Computed values

According to DFT-PBE, MgZnO2 (magnesium zinc oxide) (Ama2) has an a-axis length of 6.572 Å, a unit cell dimension b of 7.902 Å, a c of 7.905 Å, a D_calc of 3.937 g/cc and an average nearest-neighbor distance ⟨dNN⟩ of 1.969 Å.
At the DFT-PBE level, In2TaNbO8 (I-4m2) shows a calculated lowest direct band-gap energy E_dir of 2.724 eV.